Al(N(CH3)2)2Cp adsorbed on Al/Rh-terminated RhAl(110)
functional: rev-vdW-DF2
remark: some starts fell apart, so it may be short-lived
shortest bond from adsorbate Al to surface Rh: 2.59 Å
shortest bond from adsorbate Al to surface Al: 2.63 Å
shortest bond from adsorbate N to surface Rh: 2.40 Å
shortest bond from adsorbate C to surface Rh: 2.24 Å
Al-N bond length within the adsorbate: 1.88 Å
C-N bond length within the adsorbate: 1.47 Å

Al(CH3) adsorbed on Rh(211)
functional: rev-vdW-DF2
shortest bond from adsorbate Al to surface Rh: 2.55 Å
Al-C bond length within the adsorbate: 1.97 Å
C-H bond length within the adsorbate: 1.10 Å